First-principles data

## W4TaHf (No. 216)
DFT (PBEsol) results
remark: doubtful: it includes the strain energy of another functional's geometry
E_f: -0.05 eV/atom

## 2H-SiGe
DFT (LDA) results
mass per unit volume: 3.998 g/cm^3
mean nearest-neighbour (NN) spacing: 2.382 angstrom
a-axis length: 3.881 angstrom
c-axis lattice parameter: 6.413 angstrom
shortest Si nearest-neighbor distance: 2.382 angstrom

## NaZnHCl2 (Pmmm), at 20 GPa
DFT (LDA) results
effective mass of electrons: 0.64 mₑ

## AlGaO3 (No. 146)
DFT (PBEsol) results
effective mass of electrons: 0.33 mₑ

## BST 50/50 (No. 225)
DFT (LDA) results
remark: doubtful: it includes the strain energy of another functional's geometry
E_f: -3.53 eV/atom

## Al8Cu4Lu (No. 139)
DFT (PBE) results
atomic volume: 15.2 A^3/atom

## Mn2ZrHfSi2 (No. 189)
DFT (PBE) results
mass per unit volume: 7.854 g/cm^3
mean nearest-neighbour (NN) spacing: 2.545 angstrom
a-axis length: 6.511 angstrom
c-axis lattice parameter: 7.528 angstrom
mean distance between the manganese site and the 4 closest atoms: 2.488 angstrom

## Ca2SbVO6 (No. 87)
PET-OMat-S (machine-learned potential) results
atomic volume: 12.2 A^3/atom

## VSrF5 (No. 15)
DFT (r2SCAN) results
maximum site-projected spin moment: 1.860 μB

## Zn3SeTe2 (No. 36), (001) plane strained biaxially by +4.5%, remaining dimensions unchanged
DFT (PBE) results
average in-plane normal stress (+ tensile, − compressive): 4.156 GPa

## MgH2O2, nanosheet
MACE-MPA-0 (machine-learned potential) results
in-plane ⟨Y_2D⟩: 68.19 N/m

## thortveitite-type indium digermanate
PET-OMat-S (machine-learned potential) results
lowest optical-branch frequency at the BZ center (negative for an imaginary mode): 22.37 cm^-1